DFT results

crystal & symmetry & system & functional & remark & result \\
\hline
wurtzite GaN & P63mc & In at the Ga position paired with a N vacancy defect (In_Ga–Vac_N), charge +2, spin 1/2, about Cs symmetry, nucleus: Ga with 3 N at 1.88 Å, 3.38 Å from the atom with the most spin & PBEsol on HSE06 geometries & - & ⁶⁹Ga quadrupole coupling constant 93.1 MHz; integrated spin magnetization in the atom's Voronoi volume 0.079 electrons \\
Al–Gd co-doped polar o-phase Hf0.5Zr0.5O2 (Pca2_1) with Al on 6.25% and Gd on 6.25% of cation sites, compensated by vacancies on 3.12% of O sites & - & zero pressure, single Hf14Zr14Al2Gd2O62 SQS realization, uniform (no nucleation or domain walls) switching via Pbcm with through-plane O displacement past the cations & r2SCAN & not checked against measurements & polarization switching barrier 161.6 meV per formula unit; E_reversed − E_initial (dopants fixed in place) 5.8 meV per formula unit; spontaneous polarization Ps (half the switched charge along c) 79.0 μC/cm2 \\
B1 PbSe & - & Li interstitial defect (Li_i) & DD-RSH-CAM & a lower state may be missing; this method missed its lab check & most positive stable charge 1 e; minimum stable charge state 0.00 e \\
α-cristobalite SiO2(101) surface with 4.9 single silanol groups per nm² & - & band of the umbrella of CH3 bonded to C (one mode per cell) at the reacting site after the step Hf-O-H* + ZnEt2 → Hf-O-ZnEt* + C2H6 (earlier: HfCl4 binds at O-H and loses Cl as HCl, then H2O replaces the grafted group's Cl with OH, releasing HCl (three times)), 1.6 nm² supercell & PBEsol & such values missed their lab check in r2SCAN+rVV10; another conformer than in r2SCAN+rVV10; the product may have lower forms & harmonic vibrational wavenumber ν̃ 1341 cm⁻¹ \\
a-In-Ga-O (cation ratio In:Ga = 1:2) & - & Ga atom (neighbours O at 1.84, 1.88, 1.95 and 1.97 Å; H at 1.80 Å; nearest metal Ga at 2.76 Å; 1.8 Å from the defect) at interstitial H (charge -1; as H on metal; nearest metals Ga at 1.8 Å, In at 2.0 Å, In at 2.1 Å, Ga at 3.0 Å and Ga at 3.6 Å) & LAK on r2SCAN geometries & such values missed their lab check; a learned potential made the glass; usually not the lowest form at this charge & NQCC C_Q for Ga-71 -18.2 MHz; asymmetry parameter η of the electric field gradient tensor 0.41 \\
aqueous In-O scission with the HF/H3O⁺ pair as the etchant (InCl2(H2O)-OIn(OH)2(H2O) cluster for In2O3) & - & extra explicit H2O: 3, etchant: 1 M and pre-associated, path: alternative to the lowest found, first step: metal binds the incoming group & ωB97M-V/C-PCM//B3LYP-D4 & this method missed its lab check; rough, as a constrained structure stands in for a saddle; a structure keeps a stray imaginary mode; the metal has fewer neighbors than in many solids, so may react far more easily than its film; the metal may hold too few waters; ωB97M-V's barriers on metals are below measured ones; forms with a further bridge, which can be much lower, were left out & Δ‡G at 25 °C (greatest increase from the reactants or any preceding local minimum) 67.6 kJ mol⁻¹ \\
bare Ru(0001) & - & band of the umbrella of CH3 bonded to three Ru (one mode per cell) at the reacting site after the step OMe* → O* + CH3* (earlier: OMe is adsorbed alone), 1.0 nm² cell & r2SCAN+rVV10 & not checked against measurements; the product may have lower forms & IR band intensity per simulation cell (electric field along the surface normal) 19 km/mol \\
reaction Rh(hfac)(CO)2* → Rh(CO)2* + hfac* on Rh(111) precovered with 10.2 Si per nm² & - & 1.57 nm² cell, hfac: hexafluoroacetylacetonate & RPBE//rev-vdW-DF2 & - & transition-state energy referenced to the vapor-phase reactant -0.89 eV \\
β-Ga2O3 & - & Mo at the Ga position (Mo_Ga), Ga site type: 6 × O at mean 2.00 Å, spin polarization 1 μB at q = +2 and 2 μB at q = +1 & r2SCAN & the host also self-traps holes; such energies were too low in their lab check & vertical PL energy, valence band hole captured by the defect at q = +1 0.52 eV; optical ionization energy (vertical) for hole detrapping from charge +2 2.33 eV \\
amorphous multicomponent oxide with In, Ga and Zn cations in a mole ratio of 5:1:3 & - & O atom (bonded to 2 In and 2 Zn; 3.43 Å from the defect) at interstitial H (charge -1; as a hydroxyl; nearest metals Zn at 2.5 Å, Zn at 2.8 Å, In at 2.8 Å, In at 2.8 Å and Zn at 2.8 Å) & LAK on r2SCAN geometries & such values missed their lab check; a learned potential made the glass; it may ionize in a larger cell; metals trap two of the electrons, and in HSE06 such forms are almost never as stable as charge +1; includes a lasting rearrangement of the glass; the sign means little, as η is near 1 & nuclear quadrupole coupling constant C_Q of ¹⁷O -2.37 MHz \\
amorphous InGaZnO4 with 6.9 OH/nm² & - & band of the bend of OH bonded to two Zn (mixed with the bend of OH bonded to Ga; the higher in wavenumber of 2 such; one mode per cell) at the reacting site before the step O-H* + O-AlMe2* → (O)2AlMe* + CH4 (earlier: AlMe3 monomer binds at O-H and loses Me as CH4), 1.2 nm² supercell & rev-vdW-DF2 & not checked against measurements; one small patch, and a learned potential made the glass & IR band intensity per simulation cell (electric field along the surface normal) 0.1 km/mol \\
amorphous multicomponent oxide with In, Ga and Zn cations in a mole ratio of 10:1:1 & - & Ga atom (bonded to 4 O; 3.36 Å from the defect) at interstitial H (charge +1; as a hydroxyl; nearest metals In at 2.8 Å, Zn at 2.8 Å, In at 2.9 Å, Ga at 3.4 Å and In at 3.7 Å) & r2SCAN & such values missed their lab check; a learned potential made the glass; includes a lasting rearrangement of the glass & NQCC C_Q for Ga-71 26.0 MHz; asymmetry parameter η of the electric field gradient tensor 0.37 \\